Simulation summary

HSE06 ΔSCF on r²SCAN geometries run on amorphous In-Zn oxide (In:Zn = 1:2), defect-free, quenched sample 3 (remark: such values missed their lab check; a learned potential made the glass) finished: change in the mean binding-energy difference O 1s less In 3d (relative to crystalline In2O3) = -0.04 eV, change in the mean binding-energy difference O 1s less Zn 2p (relative to crystalline ZnO) = -0.40 eV
LAK ΔSCF on r²SCAN geometries run on indium zinc oxide (amorphous, 1 In per 3 Zn), melt-quench model no. 7, without defects (remark: such values missed their lab check; a learned potential made the glass) finished: change in the mean binding-energy difference O 1s less In 3d (relative to crystalline In2O3) = -0.03 eV, change in the mean binding-energy difference O 1s less Zn 2p (relative to crystalline ZnO) = -0.50 eV
r²SCAN ΔSCF run on amorphous In-Ga oxide (In:Ga = 3:1), defect-free, quenched sample 6 (remark: such values missed their lab check; a learned potential made the glass) finished: change in the mean binding-energy difference O 1s less In 3d (relative to crystalline In2O3) = -0.05 eV, change in the mean binding-energy difference O 1s less Ga 2p (relative to crystalline β-Ga2O3) = -0.51 eV